* Ga5PSb4 (space group Imm2): PET-OMat-S+D3(BJ) (machine-learned potential) formation energy per atom -0.12 eV/atom